| formula | symmetry | system | method | remark | result |
|---|---|---|---|---|---|
| gas-phase dissociation Si(NMe2)3(NEtMe) → Si(NMe2)3 + NEtMe | - | - | B2GP-PLYP-D3(BJ)//ωB97X-D3(BJ) | not checked against measurements | dissociation energy at 0 K 4.20 eV |
| SiO₂ (amorphous, dried, strained exposed Si, 1.4 free OH/nm²) | - | reaction [C2H6N]* + MoO2Cl2 → Cl* + [C2H6N]MoO2Cl at a full inhibitor layer of (dimethylamino)trimethylsilane (bound by SiMe3(NMe2) → SiC3H9* + C2H6N*; 0.7 per nm²), simulation cell cross-section 1.45 nm² | rev-vdW-DF2//r2SCAN+rVV10 | not checked against measurements; one patch of a glass that a learned potential made; the slab has a lower form | TS energy relative to separated reactants 1.24 eV; surface reaction barrier starting from the adsorbed state 1.99 eV; reaction energy to the adsorbed products, relative to the separated reactants -0.62 eV; reaction energy between isolated reactants and isolated products 0.03 eV |
| anatase titania | #141 | vacant Ti site, charge -1, spin 1/2, about Cs symmetry, nucleus: O with 2 Ti at 1.79 to 1.82 Å, 2.62 Å from the atom with the most spin, mean of 2 alike | r2SCAN on HSE06 geometries | this charge is never the stable one; the state is in doubt | ¹⁷O CQ -0.92 MHz; net spin within the atom's Voronoi cell 0.010 electrons |
| chlorinated (-111) facet of m-HfO₂ carrying 9.2 Cl per square nanometre | - | reaction Hf(NH3)* + NH3(g) → Hf(NH3)2* at a top Hf atom (originally bonded to 4 O and 3 Cl), 1.31 nm^2 surface supercell | ωB97M-V//r2SCAN+rVV10 | not checked against measurements; includes the strain of a crowded layer; may include a rearrangement of the surface | reaction energy for uptake of the ligand -0.93 eV |
| dissociation of CoCl₂Br into CoClBr and Cl in the gas phase | - | - | ωB97M-V//ωB97X-D3(BJ) | not checked against measurements | dissociation energy at 0 K 1.63 eV |
| the bcc Mo(110) / 35.6 O atoms per nm² / bcc Mo(110) junction | - | listed from the bottom up, close-packed rows parallel | r2SCAN + Landauer transport | this method missed its lab check on sharp joins of pure metals; an idealized interface; a lower structure may exist | RA_↑ 24.2 fΩ m²; spin-down channel area-specific resistance 47.8 fΩ m² |
| NH₂/Ni(111), clean surface | - | molecular adsorption, coverage 1.20 nm⁻² | vdW-DF2 | - | shortest N-Ni bond length between adsorbate and surface 1.97 Å |
| Hacac adsorbed on Al/Rh-terminated RhAl(110) | - | Hacac: acetylacetone (enol) | r2SCAN+rVV10//rev-vdW-DF2 | the same calculation in rev-vdW-DF2 missed its lab check on binding energies | ΔG of adsorption at 200 °C and a pressure of 10 Pa, harmonic adsorbate model 0.12 eV; ΔG of adsorption at 300 °C and a pressure of 10 Pa, harmonic adsorbate model 0.44 eV; ΔG of adsorption at 400 °C and a pressure of 10 Pa, harmonic adsorbate model 0.76 eV |
| wurtzite zinc(II) oxide | - | Sb incorporated on the Zn sublattice, charge state +1, free-carrier scattering neglected, defect concentration 1 × 10²⁰ cm⁻³ | r2SCAN + T-matrix and Boltzmann transport | this method missed its lab check on dopants that give free carriers; the defect's scattering is probably a little low; the longest shear waves are probably too slow | average rate of phonon scattering by defects at 0.5 THz 0.64 ns⁻¹; average rate of phonon scattering by defects at 1 THz 16 ns⁻¹ |
| interstitial H in non-crystalline Ga₂O₃ | - | +1 charge, hydroxyl H on an O linked to Ga at 1.89, 2.02 Å, next O at 1.7 Å from H | r2SCAN meta-GGA | a learned potential made the glass; this method's wavenumbers just missed their lab check | harmonic wavenumber of the O–H stretching mode 3335 cm^-1; O–H bond distance 0.984 Å; Bader atomic charge of H 0.61 e |
| the gas-phase dissociative electron attachment e⁻ + TiH4 → TiH3 + H⁻ | - | - | ωB97M-V//ωB97X-D3(BJ) | not checked against measurements | 0 K thermochemical threshold energy 1.49 eV |
| gas-phase dissociative electron attachment e⁻ + InH2(NEtMe) → InH2⁻ + NEtMe | - | - | PBE0-D3(BJ)//ωB97X-D3(BJ) | not checked against measurements | 0 K thermochemical threshold energy 1.21 eV |
| CF4 adsorbed on bare Rh(111) | - | coverage 1.01 per nm², intact | r2SCAN+rVV10 | - | net atoms-in-molecules (Bader) charge on the adsorbate -0.04 e; adsorbate-induced work-function shift, Δφ -0.17 eV |
| gaseous RuCp(CO) | - | name: carbonyl(cyclopentadienyl)ruthenium | ωB97X-D3(BJ) | - | Ru Hirshfeld charge 0.27 e; Cp ligand charge (Hirshfeld) -0.11 e; net Hirshfeld charge on coordinated CO -0.16 e; net Hirshfeld spin population at the Ru site 0.74; Hirshfeld spin population on the Cp ligand 0.14; Hirshfeld spin population of the CO ligand 0.12 |
| amorphous In-Zn-O with In:Zn = 1:1 | - | O atom (neighbours Zn at 1.92 Å (which has 4 O), In at 2.15 Å (5 O), In at 2.39 Å (6 O), In at 2.41 Å (6 O)), quenched structure 4, no defects, broadening of 1 eV, energy axis shifted so the ZnO peak matches experiment | r2SCAN with a full core hole | such values missed their lab check; a learned potential made the glass | leading-edge position of the O K-edge XAS at σ_abs = 0.25 Mb 531.21 eV; O K-edge XAS centroid (528–548 eV) 538.05 eV; O K-edge XAS peak position (1st of 3 peaks) 533.3 eV; hν at the 2nd of 3 O K-edge absorption maxima 537.0 eV; O K-edge XAS peak energy E_peak (3rd of 3) 539.0 eV |
| CrB-type scandium monosilicide | - | (001) surface orientation, in-plane transport direction orthogonal to [100], no grain boundaries, purely diffuse surface scattering | r2SCAN + a Boltzmann size-effect model | not checked against measurements; its bulk resistivity comes from a calculation that missed its lab check | line resistivity at 295 K (5 nm CD, aspect ratio 1) 113 μΩ-cm; line resistivity at 295 K (10 nm CD, aspect ratio 1) 69.0 μΩ-cm; line resistivity at 295 K (20 nm CD, aspect ratio 1) 47.9 μΩ-cm |